Crystal  Symmetry  Case  Theory  Result
RbMn2AsPo  I4mm  double counting: following, kelvin: 600  PBEsol+DMFT at 600 K, paramagnetic  paramagnet's gap by DMFT 1.0 eV; paramagnet's largest lasting local moment along one axis by DMFT 4.7 μB; largest instantaneous local moment along one axis by DMFT 4.73 μB
Ba2Mn3CoAs4  Ibam  -  DFT-r2SCAN  net moment 0.00 μB/atom